DFT results

a shorted capacitor of polar (Pca21) Hf0.5Zr0.5O2 (001) between Mo(110) electrodes, 8 cation planes thick, ordered alloy, bcc Mo strained to fit the film, abrupt single-domain model, polarization counted from cubic fluorite, with Ti in place of the metal of the electrode's first plane at its top interface, polarized toward the top interface, at the interface that the polarization points toward
functional: r2SCAN+rVV10
remark: not checked against measurements; the film reconstructed here
number of contacts per unit area between film O and electrode Ti atoms: 22.7 per nm²
shortest distance from a film oxygen atom to an electrode titanium atom: 1.97 Å
mean separation of film O and electrode Ti atoms in contact across the interface: 2.18 Å
number of contacts per unit area between film Zr and electrode Ti atoms: 15.1 per nm²
shortest distance from a film zirconium atom to an electrode titanium atom: 2.69 Å
mean separation of film Zr and electrode Ti atoms in contact across the interface: 3.22 Å